DFT results

Formula, Case, Theory, Remark, Copper 2p3/2 electron binding energy below the Fermi level after calibration against a single experimental peak [eV], Cu 2p3/2 binding energy shift relative to the substrate peak [eV]
bare Cu(111), "surface Cu atom (bonded to 9 Cu, and to Ge of the adsorbate; level with the adsorbate-free surface's top heavy atom) beside intact adsorbed GeH2, coverage 1.14 per nm²", RPBE ΔSCF on r2SCAN+rVV10 geometries, "its lab check passed, but had no case like this; at best metastable, as a reacted form is lower", 932.88, 0.07